Ag diffusion in bulk bcc Mo | r2SCAN (remark: this method missed its lab check) | activation energy for migration of the Ag–vacancy pair on Mo sites 1.39 eV